Calculated properties

* titanium disilicide (space group Fddd), C54 phase (b < a < c setting), uniaxial compressive stress along [100], all other stress components relaxed: r²SCAN ε_trans along [010] at ε_axial = −0.8% 0.0 %, ε_trans along [010] at ε_axial = −2% 0.1 %, ε_trans along [010] at ε_axial = −4% 0.3 %, ε_trans along [010] at ε_axial = −6% 0.4 %, ε_trans along [010] at ε_axial = −8% 0.5 %, ε_trans along [010] at ε_axial = −10% 0.7 %
* SiH2Cl2(ads) → SiHCl2(ads) + H(ads) on NbSi2(10-12) (Si termination, F precoverage 16.3 nm⁻²), surface cell area 1.53 nm²: harmonic transition-state theory on rev-vdW-DF2 (remark: this method missed its lab check on clean surfaces' barriers; the surface itself rearranges; the layer rearranges into a lower form than its reference; it may split as it lands; the layer has a lower arrangement that the search missed; counts from the reactant's rearranged layer; may include a further rebuilding of the surface; no saddle, and the path may rise further) log10 k_fwd (s⁻¹) at 200 °C -1.2, log10 k_fwd (s⁻¹) at 300 °C 1.3, log10 k_fwd (s⁻¹) at 400 °C 3.1